formula  space group  case  theory  result
alpha-gallium(III) oxide  R-3c  under biaxial strain of +1.6% in the (0001) plane  DFT-PBEsol  hole mass (harmonic mean over directions) 1.557 m_e; energy relative to the unstrained cell 6.733 meV/atom; mean in-plane stress, positive in tension 7.066 GPa
In3As2Sb  P1  +2.25% biaxial strain in the (010) plane, other dimensions held  DFT (LDA)  energy relative to the unstrained cell 11.57 meV/atom; mean in-plane stress, positive in tension 2.633 GPa